{"formula": "GaS", "sg": "P63/mmc, No. 194", "case": "β-GaS-type structure, in tension along [0001], other stresses relaxed", "xc": "r2SCAN+rVV10", "remark": "the structure may change to another form before the highest stress", "shortest Ga-Ga distance (among the unstrained crystal's neighbours, at the highest stress) [Å]": 2.45, "longest Ga-Ga distance (among the unstrained crystal's neighbours, at the highest stress) [Å]": 2.45, "shortest Ga-S distance (among the unstrained crystal's neighbours, at the highest stress) [Å]": 2.33, "longest Ga-S distance (among the unstrained crystal's neighbours, at the highest stress) [Å]": 2.33}